Calculated properties

With r²SCAN, we obtain for Y2Cu4ZnSi3 (P-4m2) a number of 3p electrons per silicon atom in filled states of 3.4 and an E_F-referenced center of mass of the occupied Si 3p partial DOS of -3.28 eV.
With r²SCAN, we obtain for CaAg8Zn2 (C2/m) a number of 4d electrons per silver atom in filled states of 9.9, an E_F-referenced center of mass of the occupied Ag 4d partial DOS of -5.04 eV, a number of 3d electrons per zinc atom in filled states of 10 and an E_F-referenced center of mass of the occupied Zn 3d partial DOS of -7.71 eV.
With r²SCAN, we obtain for Cs2Bi2Al2O7 (P-3m1) a number of 3p electrons per aluminum atom in filled states of 0.7, an Al 3p-band center vs. VBM (occupied states) of -2.59 eV, a number of 2p electrons per oxygen atom in filled states of 5.1 and an O 2p-band center vs. VBM (occupied states) of -1.53 eV.
With r²SCAN, we obtain for Mg7Al (I4/mmm) a number of 3p electrons per aluminum atom in filled states of 3.6 and an E_F-referenced center of mass of the occupied Al 3p partial DOS of -2.45 eV.